Simulation summary

Within DFT (r2SCAN), B₆P in R3̄m, no. 166 (at 300 kelvin) is found to have a median free path (heat carriers) of 520 nm, a median speed (heat carriers) of 8.0 km/s and a median lifetime (heat carriers) of 68 ps.
Within DFT (r2SCAN), γ-N₄Si₃ (at 300 kelvin) is found to have a median free path (heat carriers) of 240 nm, a median speed (heat carriers) of 8.2 km/s and a median lifetime (heat carriers) of 28 ps.